Calculated properties

PBEsol run on calcite-type BGaO3 (space group R-3c), +2% biaxial strain in the (10-10) plane finished: strain-induced change in total energy = 7.567 meV per atom, mean in-plane stress (negative in compression) = 6.789 GPa
r2SCAN run on Al3As2P (space group P3m1), +2.4% biaxial strain in the (0001) plane finished: volume = 22.9 Å³/atom